Simulation summary

HfSeS [P-3m1], 2 + 2 superlattice
functional: PBE+D3(BJ)
Hill-averaged shear modulus GH: 27.97 GPa
VRH Young's modulus: 67.83 GPa
elastic stiffness constant C11: 133.5 GPa
elastic stiffness constant C12: 25.49 GPa
elastic stiffness constant C13: 9.32 GPa
elastic stiffness constant C33: 47.22 GPa

CoPt2Ni2 [R3m]
functional: EAM (force field)
Hill-averaged shear modulus GH: 58.47 GPa
VRH Young's modulus: 159.6 GPa
elastic stiffness constant C11: 295.3 GPa
elastic stiffness constant C12: 163.9 GPa
elastic stiffness constant C13: 140.0 GPa
elastic stiffness constant C33: 293.1 GPa

Ga2AsP [P-4m2], 3 + 3 superlattice
functional: GGA-PBE
Hill-averaged shear modulus GH: 45.77 GPa
VRH Young's modulus: 112.4 GPa
VRH Poisson's ratio: 0.228
estimated Vickers hardness (empirical correlation): 6.912 GPa
longitudinal sound velocity vl (polycrystalline): 5.323 km/s
vt (polycrystal): 3.162 km/s

trigonal BrPZn2 [P3m1]
functional: PET-OMat-S+D3(BJ) (machine-learned potential)
Hill-averaged shear modulus GH: 12.04 GPa
VRH Young's modulus: 32.28 GPa
elastic stiffness constant C11: 93.44 GPa
elastic stiffness constant C12: 44.24 GPa
elastic stiffness constant C13: 8.39 GPa
elastic stiffness constant C33: 39.61 GPa